Q: What does DFT-HSE06 give for tetragonal Mg$_{4}$VO$_{5}$ (0 0 1) (space group I4/m) (8.5 Å film) (remark: not the ground state)?
A: The largest spin moment on one atom is 2.399 μB.

Task: estimate the DFT (LDA) result for orthorhombic WAg (1 0 0) (space group Cmme) (9.4 Å film).
Answer: density of states within about 0.2 eV of the Fermi level 0.596 states/eV per atom

Q: What does r²SCAN+rVV10 give for tetragonal Ti$_{4}$CoGe$_{3}$ (1 0 1) (space group I4/mcm) (8.8 Å film)?
A: The density of states within about 0.2 eV of the Fermi level is 0.887 states/eV per atom.

Task: estimate the HISS result for rhombohedral Sc$_{2}$Te$_{3}$ (11-20) (space group R-3) (10.6 Å film).
Answer: theoretical smallest direct gap 1.600 eV

Task: estimate the DFT-HSE06 result for hexagonal RhPdAs (space group P-62m) (remark: doubtful: it includes the strain energy of another functional's geometry).
Answer: energy of formation -0.70 eV per atom

Task: estimate the DFT (LDA) result for rhombohedral Sr$_{3}$Nb$_{2}$O$_{8}$ (space group R-3m).
Answer: energy of formation -3.24 eV per atom

Task: estimate the r²SCAN+SOC result for Mo12PtGe3 (space group Pmmm).
Answer: density of states within about 0.4 eV of the Fermi level 0.506 states/eV per atom

Q: What does DFT-HSE06 give for orthorhombic TlCNS (0 1 0) (space group Pbcm) (10.0 Å film)?
A: The ionization potential is 6.19 eV.